Calculated properties

Within DFT (r2SCAN), Y₂BiTh₂O₆ [I4/mmm] is found to have an energy above competing phases of 14 meV/atom and a states at Fermi level of 0.06 per eV per atom.
Within DFT (r2SCAN), LaAgNb₄O₁₂ [P2] is found to have an energy above competing phases of 6 meV/atom.
Within DFT (r2SCAN), AlRhO3 [P63/mmc] is found to have an energy above competing phases of -19 meV/atom.
CaAl₂C₂ [P-3m1] was studied in DFT (r2SCAN), where its energy above competing phases equals -87 meV/atom.
S3O8 [P1] was studied in r2SCAN+rVV10, where its energy above competing phases equals 40 meV/atom.
Within DFT (r2SCAN), CeNiGe [F-43m] is found to have an energy above competing phases of 67 meV/atom.
Within DFT (r2SCAN), YNiSi [P-6m2] is found to have an energy above competing phases of 27 meV/atom.
Within r2SCAN+rVV10, ZnSe7 [C2] is found to have an energy above competing phases of 68 meV/atom.
Hg₃HfCl₆ [P-1] was studied in HSE06+D3, where its energy above competing phases equals 19 meV/atom.
Within r2SCAN+D4, WOCl₄ [I4] is found to have an energy above competing phases of -35 meV/atom.
Within DFT (r2SCAN), KSCN [Cm] is found to have an energy above competing phases of 66 meV/atom.
Within r2SCAN+rVV10, GeSiAs₂O₇ [P1] is found to have an energy above competing phases of 77 meV/atom.
TiBrF₃ [Cmc2₁] was studied in rev-vdW-DF2, where its energy above competing phases equals 16 meV/atom.
Within DFT (r2SCAN), TlInPb2 [R-3m] is found to have an energy above competing phases of 10 meV/atom and a states at Fermi level of 0.41 per eV per atom.
Within r2SCAN+rVV10, Mg₉Se₈I₂ [P-3m1] is found to have an energy above competing phases of 25 meV/atom.
Ti₂AlB₂ [Cmmm] was studied in DFT (r2SCAN), where its energy above competing phases equals 23 meV/atom and its states at Fermi level equals 0.33 per eV per atom.
Within DFT (r2SCAN), KLaTi₂O₆ [Amm2] is found to have an energy above competing phases of -20 meV/atom.
Within DFT (r2SCAN), Tl₂Te₃ [Pnma] is found to have an energy above competing phases of 17 meV/atom.
Within r2SCAN+rVV10, Si(OH)₂F₂ [P2₁/c] is found to have an energy above competing phases of 9 meV/atom.
LaMgSiB₃ [I4/mmm] was studied in DFT (r2SCAN), where its energy above competing phases equals 30 meV/atom and its states at Fermi level equals 0.13 per eV per atom.
Hg₂BOF₃ [Cm] was studied in r2SCAN+rVV10, where its energy above competing phases equals 1 meV/atom.
Sc₂Ta₄O₂Se₁₁ [P-1] was studied in r2SCAN+rVV10, where its energy above competing phases equals 60 meV/atom.
MgZnSi₂O₆ [C2/c] was studied in DFT (r2SCAN), where its energy above competing phases equals 34 meV/atom.
Pb₄HgTe₅ [R-3m] was studied in r2SCAN+rVV10, where its energy above competing phases equals 40 meV/atom.
Within DFT (r2SCAN), Na2LaI5 [C2/m] is found to have an energy above competing phases of 29 meV/atom.
Within DFT (r2SCAN), Na₆BiTeF [Cmcm] is found to have an energy above competing phases of 41 meV/atom.
TeI [Cm] was studied in optB86b-vdW, where its energy above competing phases equals -9 meV/atom.
Within DFT (r2SCAN), Th₃Si(P₂O₇)₄ [P1] is found to have an energy above competing phases of 34 meV/atom.
Li₁₁Si₆As₅Te₂₂ [C2] was studied in r2SCAN+rVV10, where its energy above competing phases equals 37 meV/atom.
Within DFT (r2SCAN), MgPd2Sn2 [P-3m1] is found to have an energy above competing phases of 10 meV/atom and a states at Fermi level of 0.18 per eV per atom.
Within r2SCAN+rVV10, LiTlSb₂ [P4/mmm] is found to have an energy above competing phases of 62 meV/atom and a states at Fermi level of 0.30 per eV per atom.
Lu3MgN [Pm-3m] was studied in r2SCAN+rVV10, where its energy above competing phases equals 36 meV/atom and its states at Fermi level equals 0.73 per eV per atom.